Computed values

## ZrNb3Mn4Si4(001) surface [#6]
r²SCAN results
surface energy: 2.5 J/m²

## Th4AuAs3 [Pm-3m], (310) surface
r2SCAN+rVV10 results
surface energy: 1.4 J/m²

## Mn2RhPt [Pmmm], (110) surface
r²SCAN results
surface energy: 1.9 J/m²

## Sc3Zr2Co4Pd6Al5 [I-4m2], (116) surface
r²SCAN results
surface energy: 1.9 J/m²

## NiPd2Zn(101) surface [#123]
r²SCAN results
surface energy: 1.8 J/m²

## AgSiF6(110) surface [#2]
r²SCAN results
surface energy: 0.2 J/m²

## MoRu3(10-10) surface [#187]
r²SCAN results
surface energy: 2.8 J/m²

## Ag2TeS3 [Cc], (021) surface
r2SCAN+rVV10 results
surface energy: 0.4 J/m²